Simulation summary

With PBE0, we obtain for a V_Hf-Ti_Hf pair in o-hafnium oxide (Pca21) (remark: the host may rearrange around Ti_Hf–v_Hf(0); Ti_Hf–v_Hf can rearrange into a lower defect; v_Hf(0) can rearrange into a lower defect; the host may rearrange around v_Hf(0); v_Hf can rearrange into a lower defect) a complex binding energy ((Ti_Hf-V_Hf) (q = 0) from Ti_Hf (q = 0) + V_Hf (q = 0), positive = bound) of 0.52 eV. With r2SCAN with HSE06 band edges, we obtain for the point defect Ca_i in calcium fluoride (Fm-3m) a double donor level (2+/+) above E_v of 8.08 eV, a double donor level (2+/+) below E_c of 1.37 eV, a donor level (+/0) above E_v of 8.91 eV and a donor level (+/0) below E_c of 0.54 eV.